First-principles data

N on O's site with added H near the interface of amorphous Al2O3 on amorphous InGa3Zn2O8, 0.2 Å into the amorphous InGa3Zn2O8 from interface 1 by TASK (remark: one site in one model; a metastable level in HSE06; the passivant doesn't stay bonded at the defect; a nearby site is lower; a lower state of another sort isn't counted; includes a wider rearrangement of the stack; its depth differs with its charge; the same calculation in HSE06 missed its lab check) => E$_{t}$ − E$_{v}$ (+3/+2), a-InGa$_{3}$Zn$_{2}$O$_{8}$ 1.34 eV
O_i point defect near the interface of a-HfO$_{2}$ on a-InGa$_{3}$Zn$_{2}$O$_{8}$, 0.4 Å into the amorphous InGa3Zn2O8 from interface 2, bonded to 1 Ga + 1 Hf + 1 O at charge 0, bonded to 1 Ga + 2 Hf + 1 Zn at charge -2 by HISS (remark: one site in one model; a metastable level in HSE06; the same calculation in HSE06 missed its lab check) => E$_{t}$ − E$_{v}$ (-1/-2), a-InGa$_{3}$Zn$_{2}$O$_{8}$ 2.10 eV